Calculated properties

Crystal	Space group	System	Method	Remark	Result
trigonal Zr2S	No. 164	-	HISS	-	mean density of states in a window of roughly ±0.2 eV centred on EF 0.254 states/eV per atom; avg. Fermi velocity vF 5.614 10⁵ m/s
La6SnP2Se3	P-1	-	rMS-RPBEl	-	mean density of states in a window of roughly ±0.4 eV centred on EF 0.369 states/eV per atom
tetragonal ordered Nb2W0.5Mo2.5	No. 123	-	GGA-PBEsol	-	elastic tensor component C33 430.2 GPa; elastic tensor component C44 82.57 GPa; isotropic Poisson ratio (VRH) 0.316; polycrystalline longitudinal sound velocity 5.997 km/s; S-wave velocity of the polycrystalline material 3.112 km/s; Debye temperature derived from elastic moduli 410.2 K
tetragonal Hf4SiP	No. 124	(101) slab, film thickness 4.0 Å	HSE	-	workfunction 3.52 eV
triclinic WTiMo2Se7S	No. 1	middle pair	r2SCAN+D3(BJ)	doubtful: the reference from which the result counts may be unsound	pair binding energy (negative = bound) 0.067 eV
cubic TiRuCoAl	No. 216	(110) slab, film thickness 10.4 Å	SevenNet-0 (machine-learned potential)	-	surface energy σ 1.89 J m⁻²
monoclinic In2Sb4Te9	No. 8	free-standing 2D crystal, 2-layer	HLE17	doubtful	electron affinity 5.80 eV
monoclinic MgCu2SiS2Se2	No. 5	neutral Si_Mg center, pure-element reservoirs, 32-atom supercell	vdW-DF-C09	doubtful: it includes the strain energy of another functional's geometry	ΔEf 3.54 eV
triclinic NaFeSO4F	No. 2	Se_O center (site 4 of 4), 1 out of 16	r2SCAN+rVV10	-	theoretical maximum bandgap in the neighbourhood of the Fermi energy 1.245 eV; theoretical energy gap between occupied and unoccupied states 1.245 eV
triclinic Cs3Li3Fe3AsS5	No. 2	near pair	r2SCAN+rVV10	-	theoretical maximum bandgap in the neighbourhood of the Fermi energy 0.213 eV; theoretical energy gap between occupied and unoccupied states 0.213 eV
monoclinic ordered In0.625Al0.375Sb	No. 6	neutral V_Sb center (site 8 of 8), pure-element reservoirs, 32-atom supercell	r2SCAN+SOC	doubtful: it includes the strain energy of another functional's geometry	ΔEf 2.62 eV
triclinic GeSb3Se6	No. 1	-	rVV10	-	mean density of states in a window of roughly ±0.4 eV centred on EF 0.457 states/eV per atom
AgTeCl3F3	Fmm2	-	r²SCAN	-	average volume per atom 25.4 Å3/atom
orthorhombic MoCoGe4	No. 26	neutral Mo_i center, simulation box of 24 atoms	HSEsol	-	mean density of states in a window of roughly ±0.4 eV centred on EF 0.266 states/eV per atom
tetragonal TiRu2Pt2Al3	No. 99	-	r²SCAN	-	mean density of states in a window of roughly ±0.2 eV centred on EF 0.284 states/eV per atom
triclinic KRbAl2As2O	No. 2	-	mBEEF	doubtful: it includes the strain energy of another functional's geometry	ΔEf -1.33 eV per atom
InAlAsSb	Pmn21	(110) surface, 11.2 Å film	N12-SX	-	IP 5.13 eV
tetragonal Cd2Hg2ZnS5	No. 119	(100) slab, film thickness 4.0 Å	r²SCAN	-	surface energy σ 0.31 J m⁻²
orthorhombic TiV2WN2	No. 44	-	GGA-PBEsol	-	ΔEf -0.93 eV per atom
monoclinic Na3LiH4Se4	No. 3	-	HSE	-	theoretical band gap Eg 3.73 eV
tetragonal TiGa2	No. 141	(001) slab, film thickness 6.0 Å	HSEsol	-	theoretical band gap Eg 0.00 eV
hexagonal VGaO3	No. 194	In_Ga center, 1 out of 8	optB88-vdW+U	-	cell spin magnetic moment 16 μ_B; maximum site-projected spin moment 1.947 μ_B
Fe7Co2	P-3m1	(10-10) surface, 6.9 Å film	DFT-LDA	-	mean density of states in a window of roughly ±0.2 eV centred on EF 0.956 states/eV per atom; spin polarization ratio near the Fermi energy -21.71 %; maximum site-projected spin moment 2.688 μ_B
orthorhombic ordered Ba0.75Sr0.25	No. 63	-	vdW-DF-cx	-	theoretical band gap Eg 0.00 eV
monoclinic PbSnSSe	No. 10	Bi_Pb center (next to 4 S and 2 Se), 1 out of 8	vdW-DF3-opt2	doubtful: it includes the strain energy of another functional's geometry	substitution energy 0.82 eV
orthorhombic MgCdSSe	No. 31	(100) slab, film thickness 10.4 Å	sX-LDA	-	IP 6.68 eV
tetragonal WCo3Al2	No. 123	-	PET-OMat-S (machine-learned potential)	-	elastic tensor component C44 159.2 GPa; isotropic Poisson ratio (VRH) 0.252; polycrystalline longitudinal sound velocity 6.194 km/s; S-wave velocity of the polycrystalline material 3.567 km/s; Debye temperature derived from elastic moduli 513.9 K
hexagonal NaLiTe	No. 189	Bi_Te center (next to 6 Li and 3 Na), x_Bi = 11.1%	r²SCAN	-	lattice parameter a 7.463 Å; c lattice constant 4.621 Å; average distance from the dopant site to its 9 nearest neighbors 3.085 Å; lattice volume change on a per-atom basis 0.709 %
CoNi2Te2	Ibam	(010) surface, 10.4 Å film	HSE	-	theoretical band gap Eg 0.00 eV
L21 MnCo2Si	-	As_Si center, 1 out of 8	DFT-LDA	doubtful: the smearing may have much effect on the result	cell spin magnetic moment 40.19 μ_B
tetragonal Ta5Rh4Pt	No. 123	(110) slab, film thickness 8.0 Å	r²SCAN	-	mean density of states in a window of roughly ±0.2 eV centred on EF 0.905 states/eV per atom
FeCo5Ga2	I4/mmm	Ge substituting for Ga, 1 in 8	GGA-PBEsol	-	substitution energy 0.24 eV